crystal	symmetry	system	method	remark	result
CdPbTeO6	P312	in the unit cell of CdSnTeO6	MS0	-	calculated direct gap Eg,dir 1.552 eV
CrMoIr8	P4/m	-	PET-OMat-S (machine-learned potential)	-	bulk modulus B 320 GPa
HfNb3Si2C6	P3m1	-	WC	-	volume 13.0 Å^3/atom
ordered LiAlSe0.5Te1.5	C2	-	PET-MAD-S 1.6 (machine-learned potential)	-	Debye temperature from elastic wave velocities 217.4 K
Sr2LaCu	P4mm	-	DFT (r2SCAN)	-	volume 37.5 Å^3/atom
Ca2Al4Se3S5	P1	-	DFT (r2SCAN)	-	heat of formation -1.55 eV atom⁻¹
Sc3ZnAl2	P4/mmm	ε_biax = +3% in the (110) plane	DFT (r2SCAN)	-	εzz (z normal to the (110) plane) -1.159 %
ordered Ge0.3Si0.7	R3m	-	DFT-PBEsol	-	single-crystal elastic constant C13 38.49 GPa; single-crystal elastic constant C33 180.0 GPa; single-crystal elastic constant C44 52.91 GPa; Poisson's ratio (Hill) 0.222; calculated Vickers hardness (empirical relation) 8.876 GPa; polycrystalline longitudinal sound velocity 7.048 km/s
RuNiSn4	R-3m	-	DFT (r2SCAN)	-	heat of formation -0.11 eV atom⁻¹
SrMgZn2Ga2	P-3m1	-	DFT (r2SCAN)	-	calculated energy gap 0.00 eV
tantalum pentoxide	Pbam	-	revTPSS	doubtful: it includes the strain energy of another functional's geometry	ΔE relative to Cmmm 84.63 meV/atom
Co2RhAl	P4/mmm	-	DFT (r2SCAN)	-	net magnetization 0.97 μB per atom